LuNaSSe (I4$_1$md), +1% [110] uniaxial strain
functional: PET-MAD-S 1.6 (machine-learned potential)
energy relative to the unstrained cell: 0.689 meV/atom
uniaxial stress, positive in tension: 0.960 GPa

ordered In$_{0.4}$Ga$_{0.6}$N (R3m), biaxially strained by +2% in the (0001) plane
functional: PBEsol
energy relative to the unstrained cell: 10.16 meV/atom
mean in-plane stress, positive in tension: 6.165 GPa